* monoclinic SrTa2S5O [Cm, #8]: HSE06 (remark: doubtful: the cell and its end members may not have kept one structure) mixing energy relative to SrTa2O6 and SrTa2S6 in the P-31m structure -3.350 meV atom⁻¹